First-principles data

Within rVV10, C4H12Si in No. 62 (P = 6 GPa) is found to have an electron effective mass m* of 0.62 m_e.

TlSbF6 (thallium(I) hexafluoroantimonate) in No. 148 (using the TlUF6 cell parameters) was studied in TM, where its electron effective mass m* equals 1.02 m_e.

C15H15N3O2 in No. 2 (P = 3 GPa) was studied in HSE06+D3(BJ), where its electron effective mass m* equals 2.05 m_e.

Zn2SnSiP4 in No. 82 was studied in r²SCAN+rVV10, where its electron effective mass m* equals 0.40 m_e.

K2SnAs2 in No. 72 (+1.6% [010] uniaxial strain, lateral dimensions fixed) was studied in GGA-PBEsol, where its electron effective mass m* equals 0.16 m_e.

Within HSE06, InAl4P4Sb in No. 160 is found to have an electron effective mass m* of 0.34 m_e.

Within TASK, YRhH6 in No. 166 is found to have an electron effective mass m* of 0.50 m_e.

Cs2LiRhF6 in Fm-3m was studied in MGGAC, where its electron effective mass m* equals 2.96 m_e.

Within r²SCAN+D3(BJ), Ne (neon) in No. 229 is found to have an electron effective mass m* of 0.76 m_e. When Ne (solid, Fm-3m) is measured, the electron mass is 0.5 m_e (from Wannier series of CH3I impurity, impurity exciton spectra).

Sn2Cd3SeTe4 in No. 8 was studied in v2-sregTM, where its electron effective mass m* equals 0.80 m_e.

Within rVV10, C2H6Br5SeTa in No. 36 (+1.6% biaxial strain parallel to (100)) (remark: doubtful) is found to have an electron effective mass m* of 4.03 m_e.

SnSiGeO6 in No. 1 ((010) biaxial strain, ε∥ = +2.4%, ε⊥ = 0) was studied in r²SCAN, where its electron effective mass m* equals 0.49 m_e.

Lu2S3 in Pnma (-2% uniaxial strain along [001]) was studied in r²SCAN, where its electron effective mass m* equals 0.43 m_e.

Within MVS, LiTlO in No. 186 is found to have an electron effective mass m* of 0.22 m_e.

Within GGA-PBEsol, InAl7P2As6 in No. 6 is found to have an electron effective mass m* of 0.32 m_e.

Within r²SCAN, Sr2ZrTiO6 in P21/c (on the lattice of Sr2ZrSnO6) is found to have an electron effective mass m* of 0.78 m_e.